{"compound": "bare (111) face of copper", "system": "Co(CO)3(NO) adsorbed on a full inhibitor layer of aniline (bound by aniline → C6H6N* + ½ H2; 5.4 per nm²), less one molecule per cell,, in-plane cell area 1.48 nm²", "method": "optB88-vdW//r2SCAN+rVV10", "remark": "not checked against measurements", "adsorption energy of the intact molecule, negative when bound [eV]": -0.39}
{"compound": "amorphous HfO2 (6.7 OH per nm²) with Mo(NMe2)4 chemisorbed at a surface O-H site as O-Mo(NMe2)3* after loss of one dimethylamine molecule", "system": "H2 adsorbed, in-plane cell area 1.19 nm²", "method": "ωB97M-V//r2SCAN+rVV10", "remark": "not checked against measurements; one patch of a glass that a learned potential made; the precursor's own reaction is doubtful", "adsorption energy of the intact molecule, negative when bound [eV]": -0.13}
{"compound": "TiN(100) (clean surface)", "system": "tricarbonyl(1,3-cyclohexadiene)ruthenium adsorbed on a full inhibitor layer of ethanol (bound by EtOH → C2H5O* + ½ H2; 6.7 per nm²), less one molecule per cell,, in-plane cell area 1.78 nm²", "method": "optB88-vdW//r2SCAN+rVV10", "remark": "not checked against measurements", "adsorption energy of the intact molecule, negative when bound [eV]": -0.86}
{"compound": "bare W(110)", "system": "tetrakis(dimethylamido)zirconium adsorbed on a full inhibitor layer of butanethiol (bound by BuSH → C4H9S* + ½ H2; 6.1 per nm²), less one molecule per cell,, 1.48 nm² cell", "method": "r2SCAN+rVV10", "remark": "not checked against measurements; the reference layer relaxed to a lower form", "adsorption energy of the intact molecule, negative when bound [eV]": -0.70}